Computed values

crystal  space group  system  method  result
wurtzite GaN  P63mc  As on N's site next to Zn on Ga's site, charge 0, spin 1/2, about Cs symmetry  DD-PBE0 on HSE06 geometries  net spin on all the As atoms 0.46 electrons; net spin on all the Ga atoms 0.06 electrons; net spin on all the N atoms 0.39 electrons; net spin on all the Zn atoms 0.10 electrons
zinc-blende GaAs  F-43m  Na on Ga's site, charge -1, spin 1/2, about C3v symmetry  DD-PBE0 on HSE06 geometries  net spin on all the As atoms 0.86 electrons; net spin on all the Ga atoms 0.08 electrons; net spin on all the Na atoms 0.06 electrons